Simulation summary

r2SCAN+rVV10 run on HfF4 in the amorphous phase, top Hf atom (originally bonded to 6 F) carrying 4 CH3 (the surface has 4 F fewer), periodic surface cell, 1.39 nm² in area (remark: one site of one small amorphous model) finished: Bader charge q of the hafnium atom = 2.44 e, total net charge on the ligands (Bader) = -2.07 e, Hf atom outward displacement = 0.43 Å, shortest surface bond of the Hf atom = 2.19 Å, CN of Hf to the surface (remaining bonds, excluding ligands) = 2
r2SCAN+rVV10 run on fluorinated m-HfO2(-111), F areal density 18.3 × 10¹⁴ cm⁻², top Hf atom (originally bonded to already come out onto the surface, 6.3 Å from its site, and has 6 F) carrying 1 NMe2 (the surface has 1 F fewer), with surface reconstruction, 1.31 nm² surface cell (remark: the surface has many rebuilt forms, and lower ones may exist; the surface is metastable, as it has a lower form) finished: Bader charge q of the hafnium atom = 2.72 e, total net charge on the ligands (Bader) = -0.48 e, Hf atom outward displacement = 0.02 Å, shortest surface bond of the Hf atom = 2.20 Å, CN of Hf to the surface (remaining bonds, excluding ligands) = 3
r2SCAN+rVV10 run on bare amorphous HfO2, top Hf atom (originally bonded to 5 O) carrying 1 OCH3 (the surface has 1 H on its O atoms), 1.19 nm² cell (remark: one patch of a glass that a learned potential made) finished: Bader charge q of the hafnium atom = 2.71 e, total net charge on the ligands (Bader) = -0.62 e, Hf atom outward displacement = 0.22 Å, shortest surface bond of the Hf atom = 2.06 Å, CN of Hf to the surface (remaining bonds, excluding ligands) = 5
r2SCAN+rVV10 run on HfF4(100) facet, top Hf atom (originally bonded to 6 F) carrying 1 CH3 (the surface has 1 F fewer), periodic surface cell, 1.52 nm² in area finished: Bader charge q of the hafnium atom = 2.78 e, total net charge on the ligands (Bader) = -0.48 e, Hf atom outward displacement = 0.02 Å, shortest surface bond of the Hf atom = 2.01 Å, CN of Hf to the surface (remaining bonds, excluding ligands) = 5
r2SCAN+rVV10 run on HfOF2 in the amorphous phase, top Hf atom (originally bonded to 6 F) carrying 2 Cl (the surface has 2 F fewer), periodic surface cell, 1.39 nm² in area (remark: one site of one small amorphous model) finished: Bader charge q of the hafnium atom = 2.71 e, total net charge on the ligands (Bader) = -1.25 e, Hf atom outward displacement = -0.12 Å, shortest surface bond of the Hf atom = 1.98 Å, CN of Hf to the surface (remaining bonds, excluding ligands) = 4
HSE run on Hf on W's site in free-standing monolayer 2H-WS2 (remark: such sites, shapes and spins missed their lab check) finished: q_Bader(Hf), charge state -1 = 1.96 e, net spin magnetic moment (q = -2) = 0.0 μB, nearest-neighbour Hf–S distance in charge state -2 = 2.49 Å, q_Bader(Hf), charge state -2 = 1.95 e
r2SCAN+rVV10 run on In3AlAs4 (P-43m), Hf on In's site, an ordered alloy finished: Bader charge of the Hf atom in charge state +1 = 1.86 e
r2SCAN+rVV10 run on hexagonal BN, Hf substituting for B (HfB) finished: Bader charge of the Hf atom in charge state +1 = 2.33 e, Bader charge of the Hf atom in charge state 0 = 2.16 e, Bader charge of the Hf atom in charge state -1 = 2.00 e
HSE run on Mo-site Hf in free-standing 2H-MoS2 single layer (remark: such sites, shapes and spins missed their lab check) finished: q_Bader(Hf), charge state -1 = 1.98 e, net spin magnetic moment (q = -2) = 0.0 μB, nearest-neighbour Hf–S distance in charge state -2 = 2.49 Å, q_Bader(Hf), charge state -2 = 1.96 e
r²SCAN run on rhombohedral BaTiO3, Hf substituting for Ti (HfTi) finished: Bader charge of the Hf atom in charge state 0 = 2.65 e
r²SCAN run on Cu2O (Pn-3m), Hf on Cu's site finished: Bader charge of the Hf atom in charge state +3 = 2.44 e, Bader charge of the Hf atom in charge state +1 = 2.41 e